Computed values

1. gaseous LaH(OEt)2, name: diethoxohydridolanthanum: ωB97M-V//ωB97X-D3(BJ) ΔE_relax (cation, neutral geometry → rearranged cation geometry) -1.66 eV, energy change on structural relaxation of the anion after vertical electron attachment -0.03 eV
2. gaseous Ru(CO)2(tBu-dad), name: dicarbonyl(1,4-di-tert-butyl-1,4-diazabutadiene)ruthenium: ωB97M-V//ωB97X-D3(BJ) (remark: a ground state's spin is unsure) energy change of the cation on relaxation from the neutral geometry -0.36 eV, energy change on structural relaxation of the anion after vertical electron attachment -0.11 eV
3. gaseous Fe(CO)4(PMe3), name: tetracarbonyl(trimethylphosphine)iron: ωB97M-V//ωB97X-D3(BJ) energy change of the cation on relaxation from the neutral geometry -0.83 eV
4. gaseous CoEt(CO)4, name: tetracarbonyl(ethyl)cobalt: ωB97M-V//ωB97X-D3(BJ) energy change of the cation on relaxation from the neutral geometry -0.87 eV